Simulation summary

Calculations on Cu2(PO4)F [C2/c] with r2SCAN yield an upper limit of the phonon spectrum of 1139 cm-1, a highest LO phonon frequency at Γ of 1139 cm-1, an average phonon frequency of 419 cm-1, a Debye temperature θD from the average phonon frequency of 803 K, a largest frequency gap in the phonon band structure of 292 cm-1 and a zero-point energy correction of 77.8 meV per atom. Calculations on Dy4Rh7Ge6 [Im-3m] with r2SCAN yield an upper limit of the phonon spectrum of 255 cm-1, an average phonon frequency of 155 cm-1, a Debye temperature θD from the average phonon frequency of 298 K, a largest frequency gap in the phonon band structure of 20 cm-1, a zero-point energy correction of 28.9 meV per atom and a specific isochoric heat capacity cv at T = 298 K of 0.223 kJ/(kg K). Calculations on NbRuSb half-Heusler with r2SCAN yield an upper limit of the phonon spectrum of 297 cm-1, a highest LO phonon frequency at Γ of 297 cm-1, an average phonon frequency of 182 cm-1, a Debye temperature θD from the average phonon frequency of 349 K, a largest frequency gap in the phonon band structure of 0 cm-1 and a zero-point energy correction of 33.8 meV per atom. With r2SCAN, we obtain for tetragonal Ba2MgSi2O7 an upper limit of the phonon spectrum of 1054 cm-1, a highest LO phonon frequency at Γ of 1054 cm-1, an average phonon frequency of 416 cm-1, a Debye temperature θD from the average phonon frequency of 798 K, a largest frequency gap in the phonon band structure of 172 cm-1 and a zero-point energy correction of 77.4 meV per atom. Calculations on stannite-type Cu2MgSnSe4 with r2SCAN (remark: may be too low, without LO-TO splitting) yield an upper limit of the phonon spectrum of 302 cm-1. Calculations on Na2LiY3Se6 [C2/m] with r2SCAN+rVV10 yield an upper limit of the phonon spectrum of 255 cm-1, a highest LO phonon frequency at Γ of 255 cm-1, an average phonon frequency of 142 cm-1, a Debye temperature θD from the average phonon frequency of 273 K, a largest frequency gap in the phonon band structure of 0 cm-1 and a zero-point energy correction of 26.5 meV per atom. Calculations on LaPS4 [I41/acd] with r2SCAN+rVV10 yield an upper limit of the phonon spectrum of 589 cm-1, an average phonon frequency of 250 cm-1, a Debye temperature θD from the average phonon frequency of 479 K, a largest frequency gap in the phonon band structure of 126 cm-1, a zero-point energy correction of 46.4 meV per atom and a specific isochoric heat capacity cv at T = 298 K of 0.432 kJ/(kg K). Calculations on ZnIn2Te4 [I-4] with r2SCAN+rVV10 yield an upper limit of the phonon spectrum of 194 cm-1, a highest LO phonon frequency at Γ of 194 cm-1, an average phonon frequency of 112 cm-1, a Debye temperature θD from the average phonon frequency of 215 K, a largest frequency gap in the phonon band structure of 16 cm-1 and a zero-point energy correction of 20.8 meV per atom. With r2SCAN, we obtain for K2GdF5 [Pnma] an upper limit of the phonon spectrum of 443 cm-1, a highest LO phonon frequency at Γ of 443 cm-1, an average phonon frequency of 207 cm-1, a Debye temperature θD from the average phonon frequency of 396 K, a largest frequency gap in the phonon band structure of 0 cm-1 and a zero-point energy correction of 38.4 meV per atom. With r2SCAN, we obtain for La8MgAl7O24 [Pm-3m] (remark: has imaginary modes; may be too low, without LO-TO splitting) an upper limit of the phonon spectrum of 782 cm-1. With r2SCAN+rVV10, we obtain for Al2Se3 [Cc] an upper limit of the phonon spectrum of 442 cm-1, a highest LO phonon frequency at Γ of 441 cm-1, an average phonon frequency of 213 cm-1, a Debye temperature θD from the average phonon frequency of 408 K, a largest frequency gap in the phonon band structure of 88 cm-1 and a zero-point energy correction of 39.6 meV per atom. With r2SCAN+U, we obtain for Sr2Cr3O8 [P-1] an upper limit of the phonon spectrum of 730 cm-1, a highest LO phonon frequency at Γ of 726 cm-1, an average phonon frequency of 367 cm-1, a Debye temperature θD from the average phonon frequency of 705 K, a largest frequency gap in the phonon band structure of 0 cm-1 and a zero-point energy correction of 68.3 meV per atom. With r2SCAN+rVV10, we obtain for RhTe6Br3 [R-3c] an upper limit of the phonon spectrum of 207 cm-1, a highest LO phonon frequency at Γ of 207 cm-1, an average phonon frequency of 113 cm-1, a Debye temperature θD from the average phonon frequency of 216 K, a largest frequency gap in the phonon band structure of 17 cm-1 and a zero-point energy correction of 21.0 meV per atom. With r2SCAN, we obtain for Ti3SiO [Cmcm] an upper limit of the phonon spectrum of 534 cm-1, an average phonon frequency of 308 cm-1, a Debye temperature θD from the average phonon frequency of 591 K, a largest frequency gap in the phonon band structure of 33 cm-1, a zero-point energy correction of 57.3 meV per atom and a specific isochoric heat capacity cv at T = 298 K of 0.548 kJ/(kg K). With r2SCAN, we obtain for La2GeS5 [P21/c] an upper limit of the phonon spectrum of 433 cm-1, a highest LO phonon frequency at Γ of 433 cm-1, an average phonon frequency of 195 cm-1, a Debye temperature θD from the average phonon frequency of 373 K, a largest frequency gap in the phonon band structure of 51 cm-1 and a zero-point energy correction of 36.2 meV per atom. Calculations on Ag2PbGeS4 [Ama2] with r2SCAN yield an upper limit of the phonon spectrum of 401 cm-1, a highest LO phonon frequency at Γ of 401 cm-1, an average phonon frequency of 165 cm-1, a Debye temperature θD from the average phonon frequency of 316 K, a largest frequency gap in the phonon band structure of 80 cm-1 and a zero-point energy correction of 30.6 meV per atom.